First-principles data

* V₃Cr₃Mn₂ (Pmmm): hybrid DFT (HSE06) electronic density of states near the Fermi level (within about 0.4 eV) 0.424 states/eV per atom
* Fe₄CoGe₂ (R3̄m), Au-on-Fe substitution (AuFe) (next to 3 Co, 7 Fe and 4 Ge), on 1 of 16 sublattice sites: DFT (PBEsol) electronic density of states near the Fermi level (within about 0.4 eV) 0.647 states/eV per atom, spin polarization around the Fermi energy -10.74 %, net spin magnetization integrated over the cell 34.53 μB, maximum atom-resolved spin moment 2.479 μB
* Ti₄N (Cmmm), O-on-N substitution (ON), on 1 of 6 sublattice sites: DFT (r2SCAN) electronic density of states near the Fermi level (within about 0.4 eV) 0.723 states/eV per atom
* MgNi2Si2 (I4/mmm), In substituting for Si, 1 in 10: DFT (r2SCAN) electronic density of states near the Fermi level (within about 0.4 eV) 0.467 states/eV per atom
* V₄AuC₃ (P6₃/mmc): r2SCAN+SOC electronic density of states near the Fermi level (within about 0.4 eV) 0.566 states/eV per atom
* V3Ag2 (Fmmm): SOGGA electronic density of states near the Fermi level (within about 0.4 eV) 0.850 states/eV per atom
* Y2IrNi (P4/mmm), neutral Ir-on-Ni antisite, 32-atom cell: DFT (r2SCAN) electronic density of states near the Fermi level (within about 0.4 eV) 0.515 states/eV per atom
* Cr2Rh3 (I4/mmm), neutral O interstitial, 25-atom cell: DFT (r2SCAN) electronic density of states near the Fermi level (within about 0.4 eV) 0.903 states/eV per atom